DFT results

DFT-r2SCAN gives FeOSSn (space group P4/nmm, No. 129) a sizes of spin moments (with spin-orbit coupling, Fe) of 3.39 μB. DFT-r2SCAN gives NaAmMo2O8 (space group I-4) a sizes of spin moments (with spin-orbit coupling, Am) of 5.32 μB and a net spin moment (with spin-orbit coupling) of 5.84 μB per formula unit.